Simulation summary

| Compound | Case | Theory | Remark | Result |
|---|---|---|---|---|
| α-cristobalite SiO2(101) surface with 4.9 single silanol groups per nm² | surface O atom (bonded to H and Si, and to Zn of the adsorbate; donating an H bond to O; level with the adsorbate-free surface's top heavy atom; one of 2 alike) beside intact adsorbed ZnCl2, coverage 0.61 per nm² | PBEsol ΔSCF on r2SCAN+rVV10 geometries | its lab check passed, but had no case like this | O 1s core-level binding energy (CLBE, from the surface's pre-adsorption vacuum level, aligned to one measured peak) 539.13 eV; O 1s CLS relative to the substrate component 1.18 eV |
| clean (0001)-oriented α-Al2O3 surface | surface O atom (bonded to 2 Al, and to Si of the adsorbate; 0.1 Å above the adsorbate-free surface's top heavy atom) beside reacted SiH2Cl2 (split into SiH2 (on O) and 2 × Cl (on Al)), coverage 0.73 per nm² | r2SCAN ΔSCF on r2SCAN+rVV10 geometries | its lab check passed, but had no case like this; other products may be lower | O 1s core-level binding energy (CLBE, from the surface's pre-adsorption vacuum level, aligned to one measured peak) 536.58 eV; O 1s CLS relative to the substrate component 1.24 eV; initial-state term of ΔEB(O 1s) relative to the substrate line 1.07 eV; final-state (screening) contribution to the O 1s binding energy shift from the substrate line 0.17 eV |
| amorphous HfO2 with 6.7 OH per nm² | surface O atom (bonded to 3 Hf, and to In of the adsorbate; 2.5 Å below the adsorbate-free surface's top heavy atom) beside intact adsorbed InMe3, coverage 0.84 per nm² | PBEsol ΔSCF on r2SCAN+rVV10 geometries | its lab check passed, but had no case like this; one small patch, and a learned potential made the glass | O 1s core-level binding energy (CLBE, from the surface's pre-adsorption vacuum level, aligned to one measured peak) 534.51 eV; O 1s CLS relative to the substrate component 0.00 eV |